Calculated properties

## reaction Al(C2H5)* + H* → Al* + C2H6* on Al-terminated γ-TiAl(110)
harmonic transition-state theory on r2SCAN+rVV10//rev-vdW-DF2 results
remark: the same calculation in rev-vdW-DF2 missed its lab check on barriers; the slab's lower magnetic state isn't used
log10 of the forward reaction rate per site in s⁻¹ at unit coverages and 200 °C: -10.4
log10 of the forward reaction rate per site in s⁻¹ at unit coverages and 300 °C: -6.3
log10 of the forward reaction rate per site in s⁻¹ at unit coverages and 400 °C: -3.4
lg(k_rev/s⁻¹) at 300 °C, site-normalised, unit coverages: 2.1

## Heusler Cu2TiAl
TASK results
remark: not checked against measurements
Sharvin conductance per unit area through the (001) plane: 0.602 ×10¹⁵ S/m²
Sharvin conductance per unit area through the (110) plane: 0.644 ×10¹⁵ S/m²
Sharvin conductance per unit area through the (111) plane: 0.690 ×10¹⁵ S/m²
ballistic conductance per area, mean over all planes: 0.653 ×10¹⁵ S/m²

## CCO adsorbed on Rh(211) precovered with 5.6 O per nm², 1.07 nm² cell
rev-vdW-DF2 results
remark: this method missed its lab check on clean surfaces; the search may have missed a lower arrangement of the layer
formation energy referenced to gas-phase CH4, H2O and H2: 2.82 eV
coverage-induced change in adsorption energy from the clean surface (positive if weaker): 0.34 eV

## diamond cubic Si (space group Fd-3m), Ge on Si's site next to a vacancy of Si, charge +1, spin 1/2, about Cs symmetry
r2SCAN on HSE06 geometries results
remark: sensitive to the k-mesh
net spin magnetization summed over all Ge sites: 0.06 electrons
net spin magnetization summed over all Si sites: 0.94 electrons

## the Σ11 (441)/(-2-25)[1-10] asymmetric tilt grain boundary in CsCl-type NiAl
DFT (PBEsol) results
remark: not checked against measurements
work of separation of the interface: 3.31 J/m²

## isolated slab with 5 metal-atom layers built from bulk P42/nmc ZrO2 in the (101) orientation, indices for (a, b, c) = (3.6, 3.6, 5.2) Å, substitutional NH on O sites, 4 per 45 Å² on each side
r2SCAN+rVV10 results
remark: not checked against measurements
average net cation charge from Bader analysis in cation layer 1 from the surface, mean of both surfaces: 2.56 e
average net cation charge from Bader analysis in cation layer 2 from the surface, mean of both surfaces: 2.69 e
average net cation charge from Bader analysis in cation layer 3 from the surface, mean of both surfaces: 2.69 e

## elementary step SiH3Br* + * → SiH2Br* + H* on Mo5Si3(110) with Si termination
harmonic transition-state theory on rev-vdW-DF2 results
remark: this method missed its lab check on barriers; the barrier may be too low, as DFT didn't follow the whole path; it probably has a faster way to split
log10 of the forward rate constant in s⁻¹ at 200 °C: 12.7
log10 of the forward rate constant in s⁻¹ at 300 °C: 12.7
log10 of the forward rate constant in s⁻¹ at 400 °C: 12.7
lg(k_rev/s⁻¹) at 300 °C, site-normalised, unit coverages: 6.3
log10 of the reaction probability per gas-surface collision at 300 °C: 0.0

## gas-phase reaction Si2Cl6 + H2O → SiCl3(OH) + SiHCl3
ωB97M-V//PBE0-D3(BJ) results
remark: not checked against measurements; the barrier from the reactants' complex may be much higher
ΔH‡ (298 K), one step, relative to separated reactants: 143.6 kJ/mol
one-step free-energy barrier at T = 298 K and p = 1 bar, measured from the isolated reactants: 184 kJ/mol
one-step free-energy barrier at T = 500 K and p = 1 bar, measured from the isolated reactants: 213 kJ/mol
one-step free-energy barrier at T = 700 K and p = 1 bar, measured from the isolated reactants: 241 kJ/mol

## amorphous SiO2 with 4.1 OH/nm², reaction BuCCH → C6H9* + H* (by C-H scission, opening one of the surface's Si-O bonds; BuCCH = 1-hexyne), 1.45 nm² supercell, gas pressure 10 Pa
transition-state theory on ωB97M-V//r2SCAN+rVV10 results
remark: r2SCAN+rVV10 missed its lab check on sticking probabilities; a higher saddle may lie on the way; one patch of a glass that a learned potential made; the product can fall back, so it assumes a further step that takes 1 s; the slab has a lower form; with estimated vibrations
log10 of the net rate per site in s⁻¹ at 150 °C, ignoring competing reactions: -17.9
log10 of the net rate per site in s⁻¹ at 250 °C, ignoring competing reactions: -14.8
log10 of the net rate per site in s⁻¹ at 350 °C, ignoring competing reactions: -12.9
log10 of the net rate per site in s⁻¹ at 450 °C, ignoring competing reactions: -12.8

## HfO2 film on the In-terminated InP(001) substrate, In atom (bonded to 3 O at 2.17 to 2.35 Å and 2 P at 2.54 to 2.55 Å; 0.6 Å into the InP from the interface) in a stack
HSE06 hybrid DFT results
remark: one small model of the interface
IAO atomic charge of indium in the electronic ground state: 0.81 e

## bare Ru(0001), inhibitor layer of phenylphosphonic acid (bound by PhPO3H2 → PC6H6O3* + ½ H2), 1.57 nm² cell
r2SCAN+rVV10 results
remark: this method missed its lab check on layers' densities and losses
saturation density of molecules, until sites are exhausted or further molecules bind over 2.0 eV more weakly than the first: 1.9 molecules per nm²

## bixbyite In2O3, Bi on the In site (BiIn), Wyckoff position 24d, coordinated by 6 O at an average distance of 2.19 Å
r2SCAN with HSE06 band edges results
remark: spin-orbit coupling matters here, and is left out; the host's gap may be too narrow
E(2+/+) - E_VBM: 1.57 eV
E_CBM - E(2+/+): 1.04 eV
E(+/0) - E_VBM: 1.85 eV
E_CBM - E(+/0): 0.75 eV

## Al2O3 on In0.5Ga0.5As(001) (cation-term.), O atom (bonded to 1 Al at 1.77 Å and 1 Ga at 1.80 Å with an angle of 116°; 1.8 Å from the defect's centre; 0.1 Å into the amorphous Al2O3 from the interface) at a Ga dangling bond (backed by two As and one O) (charge +1; 0.9 Å into the In0.5Ga0.5As from the interface) in a stack
r2SCAN ΔSCF on HSE06 geometries results
remark: atoms' shifts narrowly missed their lab check; one small model of the interface; the alloy is an ordered stand-in
O 1s core-level shift relative to the same atom in the defect-free structure: 0.73 eV

## amorphous InGaZnO4 of low density (5.53 g/cm³), O atom (bonded to 1 In, 1 Ga and 1 Zn at 1.82 to 2.10 Å), defect-free, quenched sample 2
r2SCAN with semicore states results
remark: such values missed their lab check; a learned potential made the glass; the sign means little, as η is near 1
C_Q (e²qQ/h) of ¹⁷O: 4.95 MHz

## amorphous 1:4:1 indium-gallium-zinc oxide, O atom (bonded to 1 In, 1 Ga and 2 Zn; 3.36 Å from the defect) at an O vacancy holding one H (charge -1; as H on metal; the missing O was bonded to 3 Ga; nearest metals Ga at 1.5 Å, Ga at 1.6 Å, Ga at 2.1 Å, Ga at 2.7 Å and Ga at 3.4 Å)
HSE06 on r2SCAN geometries results
remark: such values missed their lab check; a learned potential made the glass; metals trap two of the electrons, and in HSE06 such forms are almost never as stable as charge +1
C_Q (e²qQ/h) of ¹⁷O: -2.06 MHz

## gas-phase dissociative ionization e⁻ + BHEt → BH⁺ + C2H5 + 2 e⁻
B2GP-PLYP-D3(BJ)//ωB97X-D3(BJ) results
remark: not checked against measurements
Eth (thermochemical, 0 K): 13.01 eV

## gaseous Al(NCO), name: (isocyanato)aluminium
binary-encounter-Bethe (BEB) theory on Hartree-Fock orbitals with an ωB97M-V threshold results
remark: not checked against measurements
maximum total electron-impact ionization cross section: 7.19 Å²
electron ionization (EI) cross-section peak energy: 72 eV

## Ne + Se system (two neutral atoms in free space), state: lowest found, ratio: interaction energy / unscreened nuclear repulsion energy
scalar-relativistic r2SCAN results
remark: not checked against measurements
screening function at an interatomic distance of 2.8 Å: 3.47e-05
screening function at an interatomic distance of 3 Å: 1.12e-05

## isolated Cu adatom on Ta(110) with 25% Ag in the top layer
transition-state theory on PBEsol with r2SCAN+rVV10's prefactor results
remark: not checked against measurements; the added element's arrangement is assumed
hop frequency per pathway in the easiest direction at 25 °C: 150 s⁻¹
hop frequency per pathway in the easiest direction at 100 °C: 16000 s⁻¹
hop frequency per pathway in the easiest direction at 250 °C: 3.3e+06 s⁻¹
hop frequency per pathway in the easiest direction at 400 °C: 6.3e+07 s⁻¹

## CH2CH2OH adsorbed on Mo(110) precovered with 10.7 F per nm², 1.12 nm² cell
r2SCAN+rVV10//rev-vdW-DF2 results
remark: the same calculation in rev-vdW-DF2 missed its lab check on clean surfaces; the layer has a lower arrangement that the search missed
formation energy referenced to gas-phase CH4, H2O and H2: 1.03 eV
coverage-induced change in adsorption energy from the clean surface (positive if weaker): 0.12 eV

## Si dangling orbital (•Si≡Ge2O) in the near-interface region of HfO2/SiO2 on (001)-oriented Si0.75Ge0.25 strained to the Si lattice, 0.4 Å into the Si0.75Ge0.25 from interface 4, the lower (001) face of Si0.75Ge0.25 against SiO2, total charge 0, reaction: among the atoms of Si-H + HCl, a step that breaks Si-H, O-H and Hf-Cl and forms Si-Cl and H-H
r2SCAN + transition-state theory with a kT/h prefactor results
remark: one path at one site in one model; a more direct path may be much lower; the products have a lower arrangement; not checked against measurements
log10(k_rev/s⁻¹) with zero-point energy correction at 125 °C: 0.9
log10(k_rev/s⁻¹) with zero-point energy correction at 400 °C: 6.1

## the gas-phase ion-pair formation e⁻ + GaF3(py) → GaF2(py)⁺ + F⁻ + e⁻, py: pyridine
B2GP-PLYP-D3(BJ)//ωB97X-D3(BJ) results
remark: not checked against measurements
Eth (thermochemical, 0 K): 8.68 eV

## Al2O3 glass, reaction Al-O + H2 → Al-H + H-O of one molecule with one Al-O bond, one bond chosen as representative, 1.79 Å long, coordination 5 O at the attacked Al and 3 Al at the leaving O, angles to the bond at that O 121° and 129°
r2SCAN+rVV10 results
remark: a learned potential made the glass
ZPE(pre-reaction complex) − ZPE(free molecule) − ZPE(empty glass): 0.22 eV

## MoP (space group P-6m2), freestanding 0.8 nm (0001) film, 5 atomic layers thick, P-terminated top and bottom, current in the [11-20] direction at 300 K
r2SCAN meta-GGA results
remark: not checked against measurements
G_ball/W: 8.27 G₀/nm
area-specific ballistic conductance G_bal/A: 0.806 ×10¹⁵ S/m²
bulk-normalized ballistic conductance per area: 1.34
relative conductivity σ/σ_bulk (constant-τ approximation, same τ for both): 0.598

## reaction [CrCl4(H2O)2]⁻(aq) ⇌ [CrCl4(OH)(H2O)]²⁻(aq) + H⁺(aq)
LC-ωPBE-D3(BJ)/SMD//B3LYP-D4 with no outer waters and a literature proton hydration energy results
remark: the same calculation in ωB97M-V/SMD missed its lab check; the method's mean absolute error on like measurements is 4.1 log units
acidity constant pK_a at 25 °C: 11.4

## gas-phase reaction RhCp(vtms)(CO) → RhCp(CO) + SiMe3(vinyl), vtms: vinyltrimethylsilane
ωB97M-V//PBE0-D3(BJ) results
remark: not checked against measurements; a ground state's spin is unsure
bond dissociation enthalpy (BDE) at 298 K: 194.2 kJ/mol
Gibbs free energy of reaction at 298 K and 1 bar: 133 kJ/mol
Gibbs free energy of reaction at 500 K and 1 bar: 90 kJ/mol
Gibbs free energy of reaction at 700 K and 1 bar: 48 kJ/mol

## neutral complex [Ta(C7H5O2)(OH)4(H2O)] in water, distorted octahedral, singlet, ligand bound by 1 carboxyl O; ligand, in any protonation state: benzoate
B3LYP-D4/C-PCM with no outer waters results
harmonic wavenumber of the highest-frequency mode: 3830 cm⁻¹

## aqueous reaction of water with the SiGe model cluster Ge(SiH3)2(OH)-SiH3 that breaks the Ge–Si bond, direct reaction in pure water with 3 more waters included explicitly, no intermediate adduct
LC-ωPBE-D3(BJ)/SMD//B3LYP-D4 results
remark: this method missed its lab check; the change with temperature is unreliable; ωB97M-V's barriers for Ge and SiGe are far above those from measured etch rates
log₁₀(k_TST/s⁻¹) per bond (pure H₂O, 80 °C): -14.3
log₁₀(k_TST/s⁻¹) per bond (pure H₂O, 160 °C): -10.7

## Pt adatom on porous free-standing graphene lacking one six-atom ring, the 6 dangling-bond edge atoms each capped by one H
RPBE on r2SCAN+rVV10 geometries results
remark: the same calculation in r2SCAN+rVV10 missed its lab check
binding energy at the most stable site, relative to the free atom (positive = bound): 1.66 eV
ΔETS for atom permeation, referenced to the gas-phase atom: -0.53 eV
lowest-energy-site energy with respect to an adatom on the pristine monolayer: -0.57 eV
ΔETS for passing through the sheet (ref. adatom on pristine sheet): 0.56 eV

## gaseous InCl2(OSiH3), name: dichloro(siloxo)indium
r2SCAN-D4//ωB97X-D3(BJ) results
remark: not checked against measurements; the ion is at best metastable
IP_ad: 9.70 eV

## interstitial H in amorphous In-Ga-Zn oxide (In:Ga:Zn = 3:1:2), 168-atom sample no. 6, Fermi level at the conduction band minimum, against ½H2
HSE06 hybrid DFT results
remark: a learned potential made the glass; not checked against measurements
formation energy of the energetically most favourable site, charge +1: -1.10 eV
most-stable-site formation energy (charge -1, only hydridic H counted at -1): 0.97 eV

## amorphous SiO2 on amorphous InGaZnO4 (model 2), O atom (bonded to 2 Si at 1.60 Å with an angle of 166°; 1.3 Å into the amorphous SiO2 from the interface) in a stack
HSE06 hybrid DFT results
remark: one small model of the interface
IAO atomic charge of oxygen in the electronic ground state: -0.91 e